Simulation summary

amorphous Ge28Sb27Te23Se22 by r²SCAN with HSE06's shift (remark: a learned potential made the glass; this method failed a lab check: Tauc gap, between like materials) -> calculated Tauc gap 0.500 eV
InGeSe glass (atomic ratio In:Ge:Se = 17:15:68) by r²SCAN+rVV10 (remark: a learned potential made the glass; its conductivities tend to be high) -> Cahill-Pohl minimum thermal conductivity at 300 K 0.30 W/(m K), Cahill-Pohl minimum thermal conductivity at high temperature 0.31 W/(m K), longitudinal speed of sound 2.49 km/s, transverse speed of sound 1.38 km/s